{"compound": "HgGeSe", "space_group": "P3m1", "system": "Ga-for-Hg substitution, x_Ga = 11.1%", "method": "r²SCAN", "DOS near EF (about ±0.4 eV) [states/eV per atom]": 0.170}
{"compound": "C15 TiCo₂", "space_group": "Fd3̄m", "system": "Ga-for-Co substitution, x_Ga = 6.25%", "method": "PBEsol", "DOS near EF (about ±0.4 eV) [states/eV per atom]": 1.375}
{"compound": "D022 NbAl₃", "system": "Fe-for-Nb substitution, 1-in-9 replacement", "method": "HSE06", "DOS near EF (about ±0.4 eV) [states/eV per atom]": 0.104, "degree of spin polarisation around EF [%]": 29.34, "net spin magnetisation per cell [μ_B]": 2.585, "maximum local spin moment [μ_B]": 2.893}
{"compound": "vanadium ruthenium silicide V₅RuSi₂", "space_group": "P4̄m2", "system": "neutral vanadium vacancy (site 2 of 2), cell size N_atoms = 32", "method": "v2-sregTM", "DOS near EF (about ±0.4 eV) [states/eV per atom]": 0.702}
{"compound": "WCo2Al", "space_group": "P4/mmm", "system": "Ti substituting for W, 1 in 8", "method": "r²SCAN", "DOS near EF (about ±0.4 eV) [states/eV per atom]": 0.487}
{"compound": "barium gold germanide Ba₂Au₆Ge₃", "space_group": "P31m", "method": "r²SCAN+SOC", "DOS near EF (about ±0.4 eV) [states/eV per atom]": 0.394}
{"compound": "Ba3CaCo2Na2N2", "space_group": "Fmmm", "method": "AM05", "DOS near EF (about ±0.4 eV) [states/eV per atom]": 0.595}
{"compound": "zirconium indium boride Zr₃InB", "space_group": "Pm3̄m", "system": "C-for-B substitution, x_C = 25%", "method": "OFR2", "DOS near EF (about ±0.4 eV) [states/eV per atom]": 0.551}
{"compound": "barium iron tantalum oxide Ba₂FeTaO₆", "space_group": "P4/mmm", "method": "PBEsol", "remark": "not the ground state", "DOS near EF (about ±0.4 eV) [states/eV per atom]": 0.214, "degree of spin polarisation around EF [%]": -43.19, "maximum local spin moment [μ_B]": 3.251}
{"compound": "Mg3Gd", "space_group": "Fm-3m", "method": "PBEsol", "remark": "not the ground state", "DOS near EF (about ±0.4 eV) [states/eV per atom]": 1.390, "degree of spin polarisation around EF [%]": -64.45, "maximum local spin moment [μ_B]": 7.073}
{"compound": "hexagonal ZrO", "system": "Ga-for-Zr substitution (6-fold site), 1-in-18 replacement", "method": "HSEsol", "DOS near EF (about ±0.4 eV) [states/eV per atom]": 0.135}
{"compound": "Ni3AuO", "space_group": "Pm-3m", "system": "neutral Au vacancy, 35-atom cell", "method": "r²SCAN", "DOS near EF (about ±0.4 eV) [states/eV per atom]": 1.293}
{"compound": "HfZrAs₂S₂", "space_group": "C2", "system": "neutral Hf vacancy, cell size N_atoms = 30", "method": "r²SCAN+D3(BJ)-ATM", "DOS near EF (about ±0.4 eV) [states/eV per atom]": 0.258}
{"compound": "Zr₆Ti₁₀PN₁₅", "space_group": "C222", "method": "OFR2", "DOS near EF (about ±0.4 eV) [states/eV per atom]": 0.430}
{"compound": "Pd6SnTe2", "space_group": "Cm", "method": "r²SCAN", "DOS near EF (about ±0.4 eV) [states/eV per atom]": 0.432}
{"compound": "Ir₂AuZn₃ intermetallic", "space_group": "Cmmm", "method": "HISS", "DOS near EF (about ±0.4 eV) [states/eV per atom]": 0.155}
{"compound": "hafnium zirconium niobium sulfide Hf₂Zr₂NbS₁₀", "space_group": "P3̄m1", "method": "HSEsol", "DOS near EF (about ±0.4 eV) [states/eV per atom]": 0.147}
{"compound": "scandium palladium telluride ScPd₅Te", "space_group": "P4/mmm", "system": "Se-for-Te substitution, 1-in-4 replacement", "method": "HSEsol", "DOS near EF (about ±0.4 eV) [states/eV per atom]": 0.254}
{"compound": "Ta5BGe3", "space_group": "P63/mcm", "system": "neutral Ta vacancy (8-fold site), 36-atom cell", "method": "HSE03", "DOS near EF (about ±0.4 eV) [states/eV per atom]": 0.348}
{"compound": "barium zinc bismuth antimonide BaZnBiSb", "space_group": "C2/m", "method": "r²SCAN+D3(BJ)", "DOS near EF (about ±0.4 eV) [states/eV per atom]": 0.198}
{"compound": "WMoSTe₃", "space_group": "Pm", "method": "SG4", "DOS near EF (about ±0.4 eV) [states/eV per atom]": 0.330}
{"compound": "Sc₅Pt₄Sn intermetallic", "space_group": "P4/mmm", "system": "Ti-for-Sc substitution (site 3 of 3), 1-in-20 replacement", "method": "OFR2", "DOS near EF (about ±0.4 eV) [states/eV per atom]": 0.688}
{"compound": "ScZr3Pd12", "space_group": "P4/mmm", "method": "r²SCAN", "DOS near EF (about ±0.4 eV) [states/eV per atom]": 0.100}
{"compound": "palladium nickel selenide PdNi₅Se₈", "space_group": "I4̄m2", "system": "neutral Pd-on-Se antisite (next to 4 Ni), cell size N_atoms = 28", "method": "HSE06", "DOS near EF (about ±0.4 eV) [states/eV per atom]": 0.332}